Computed values

Crystal; System; Theory; Remark; Core-level Ir 4f7/2 binding energy (from the Fermi level, calibrated to one measured line) [eV]; Core-level Ir 4f7/2 binding-energy shift (relative to the substrate's own line) [eV]; Initial-state part of the Ir 4f7/2 shift (relative to the substrate's own line) [eV]; Final-state (screening) part of the Ir 4f7/2 shift (relative to the substrate's own line) [eV]
Ir(111) slab with a p(2×2) array of O adatoms in threefold fcc positions (¼ monolayer); "surface Ir atom (bonded to O and 9 Ir, and to Cl of the adsorbate; 1.1 Å below the adsorbate-free surface's top heavy atom) beside intact adsorbed MoOCl4, coverage 0.98 per nm²"; r2SCAN ΔSCF on r2SCAN+rVV10 geometries; "its lab check passed, but had no case like this; at best metastable, as a reacted form is lower"; 60.96; 0.15; 0.05; 0.10